First-principles data

We ran GAM on NaPrRuH6 [No. 129] and found that its total magnetic moment per atom is 0.22 μB per atom.